O on C's site with added H near the interface of nitrided SiO2 on the polar faces of 4H-SiC, 6.8 Å into 4H-SiC from interface 1, Si face (0001) of 4H-SiC against nitrided SiO<sub>2</sub> / TASK (remark: one site in one model; the passivant doesn't stay bonded at the defect; the same calculation in HSE06 missed its lab check) / +3/+1 trap level above the valence band edge of 4H-SiC: 0.04 eV / +1/0 trap level above the valence band edge of 4H-SiC: 2.75 eV / 0/-1 trap level above the valence band edge of 4H-SiC: 2.86 eV
extra carbon atom in an interstitial position near the Al<sub>2</sub>O<sub>3</sub>/SiC(0001) boundary (4H polytype), interface 1 between 4H-SiC (Si face, (0001)) and amorphous Al<sub>2</sub>O<sub>3</sub>, 1.1 Å into the Al<sub>2</sub>O<sub>3</sub>, bonded to 1 Al + 2 O at charge +2, to 3 Al + 1 O at charge -2 / TASK (remark: one site in one model; a metastable level in HSE06; includes a wider rearrangement of the stack; the defect moves or rebonds away from this site; not converged with the cell's size; its depth differs with its charge; the same calculation in HSE06 missed its lab check) / -1/-2 trap level above the valence band edge of 4H-SiC: 1.87 eV